| compound | case | theory | remark | result |
|---|---|---|---|---|
| (100) silicon substrate, originally bare with buckled dimers in a p(2×2) pattern, that has taken up 6.8 × 10¹⁴ H atoms cm⁻² | recoil ejection of H from the surface, H knocked outward at 0° to the surface normal, no atom higher, 1 H-Si bond to the substrate, 1.18 nm² supercell at 0 K | PBEsol on r²SCAN geometries | the same calculation in r2SCAN missed its lab check on differences between elements' cohesive energies | frozen-atom removal energy (to take neutral H far away with every atom frozen) 3.51 eV |
| Si–H-terminated 4H-SiC(0001) (one H on each outermost Si) | recoil ejection of H from the surface, H knocked outward at 0° to the surface normal, no atom higher, 1 H-Si bond to the substrate, 0.98 nm² supercell at 0 K | HSE06 on r²SCAN geometries | not checked against measurements | frozen-atom removal energy (to take neutral H far away with every atom frozen) 3.90 eV |
| F-modified Al(100) (3.1 F nm⁻² added to the bare surface) | recoil ejection of F from the surface, F knocked outward at 0° to the surface normal, no atom higher, 1 F-Al bond to the substrate, 1.27 nm² supercell at 0 K | PBEsol on r²SCAN geometries | the same calculation in r2SCAN missed its lab check on differences between elements' cohesive energies | frozen-atom removal energy (to take neutral F far away with every atom frozen) 7.24 eV |
| Si0.5Ge0.5(100)-(2×1) with one H on each dimer atom, then H replaced by F at 4.9 per nm² | recoil ejection of F from the surface, F knocked outward at 0° to the surface normal, no atom higher, 1 F-Si bond to the substrate, 1.22 nm² supercell at 0 K | r²SCAN | not checked against measurements | frozen-atom removal energy (to take neutral F far away with every atom frozen) 6.71 eV |
| monoclinic-phase HfO2 (-111), bare, then loaded with HBr at 0.8 per square nanometre | recoil ejection of Br from the surface, Br knocked outward at 0° to the surface normal, no atom higher, 3 Br-Hf bonds to the substrate, 1.31 nm² supercell at 0 K | r²SCAN+rVV10 on r²SCAN geometries | not checked against measurements | frozen-atom removal energy (to take neutral Br far away with every atom frozen) 5.20 eV |
| fluorinated C-type In2O3(111) with 3.4 bridging F per nm² | recoil ejection of F from the surface, primary knock-on atom F, 0.32 Å deeper than the outermost atom, 3 F–In bonds to the slab, directed along the normal toward vacuum, 1.78 nm² cell, 0 K | RPBE on r²SCAN geometries | not checked against measurements | frozen-atom removal energy (to take neutral F far away with every atom frozen) 5.11 eV |
| β-Ga2O3(010), bare and reconstructed | recoil ejection of Ga from the surface, 50° off-normal (outward) kick at a random open azimuth on the Ga atom 0.29 Å under the highest atom, 4-fold Ga-O bonded to the surface, 1.37 nm² surface cell at 0 K | PBEsol on r²SCAN geometries | not checked against measurements | frozen-atom removal energy (to take neutral Ga far away with every atom frozen) 11.76 eV |
| fluorinated rutile SnO2(110), with 4.7 terminal F and 4.7 bridging F per nm² | recoil ejection of O from the surface, primary knock-on atom O, 2.02 Å deeper than the outermost atom, 3 O–Sn bonds to the slab, directed along the normal toward vacuum, 1.29 nm² cell, 0 K | r²SCAN | not checked against measurements | frozen-atom removal energy (to take neutral O far away with every atom frozen) 7.19 eV |